DFT results

| compound | space group | system | method | mean nearest-neighbour (NN) spacing [Å] | distance from indium to the closest atom in its first coordination shell [Å] | maximum first-shell bond length around indium [Å] |
|---|---|---|---|---|---|---|
| stannite-type CuMn2InSe4 | I-42m | +1% uniaxial strain along [110], other dimensions held | HSE06 | 2.513 | 2.607 | 2.610 |